Simulation summary

1. uncovered Pd(100) surface, removal of one surface atom as Pd(g), surface unit cell of 1.21 nm²: rev-vdW-DF2//r2SCAN+rVV10 (remark: not checked against measurements; an upper bound; its electronic state is in doubt; r2SCAN+rVV10's magnetism here may be an artefact) E_removal (easiest site found, any ligands from the surface) 4.66 eV
2. fluorinated rutile GeO2(110), with 5.6 terminal F and 5.6 bridging F per nm², after adsorbing 0.9 HF per nm², removal of one surface atom as GeF4(g), 1.07 nm² cell: HSE06//r2SCAN+rVV10 (remark: not checked against measurements; an upper bound; sensitive to the slab's thickness) E_removal (easiest site found, any ligands from the surface) 2.16 eV
3. initially unpassivated tungsten (100) surface with fluorine adsorbed to an areal density of 30.0 atoms/nm², removal of one surface atom as WF5(g), surface unit cell of 0.80 nm²: r2SCAN+rVV10 (remark: not checked against measurements; a rebuilt layer, which a real surface needn't reach; an upper bound; r2SCAN+rVV10's magnetism here may be an artefact) E_removal (easiest site found, any ligands from the surface) 2.02 eV
4. siloxane-bridged (0001) surface of α-quartz SiO2, initially bare, after substitution of 2 F for each of 3.5 O atoms per nm², removal of one surface atom as SiF4(g), surface unit cell of 1.44 nm²: r2SCAN+rVV10 (remark: not checked against measurements; a rebuilt layer, which a real surface needn't reach; an upper bound) E_removal (easiest site found, any ligands from the surface) 4.41 eV
5. GaN(0001) with three F for every four top Ga atoms, after adsorption of 5.7 HF per nm², removal of one surface atom as GaF3(g), surface unit cell of 1.05 nm²: RPBE//r2SCAN+rVV10 (remark: not checked against measurements; a rebuilt layer, which a real surface needn't reach; an upper bound; the polar slab has an unscreened field) E_removal (easiest site found, any ligands from the surface) 1.53 eV
6. ZrN(100) + 1.2 Cl/nm² (adsorbed on the bare surface), removal of one surface atom as ZrCl(g), surface unit cell of 0.84 nm²: RPBE//r2SCAN+rVV10 (remark: not checked against measurements; an upper bound) E_removal (easiest site found, any ligands from the surface) 7.66 eV
7. H-covered 4H-SiC(0001) face (H:Si = 1:1 in the top layer) after 6.1 H per nm² are replaced by Br, removal of one surface atom as CBr4(g), surface unit cell of 0.98 nm²: HSE06//r2SCAN+rVV10 (remark: not checked against measurements; an upper bound; on the hexagonally stacked one of this polytype's two terraces) E_removal (easiest site found, any ligands from the surface) 13.66 eV
8. Ge(100)-(2×1), with one H on each dimer atom, after adsorbing 18.8 O per nm², removal of one surface atom as GeO(g), 1.28 nm² cell: HSE06//r2SCAN+rVV10 (remark: not checked against measurements; a rebuilt layer, which a real surface needn't reach; an upper bound) E_removal (easiest site found, any ligands from the surface) 4.04 eV